Calculated properties

crystal	space group	method	remark	energy of mixing from Be2SeTe and Cu2SeTe in the I-42d structure [meV/atom]
BeCuSeTe	Cc	HSE	doubtful: it includes the strain energy of another functional's geometry	38.16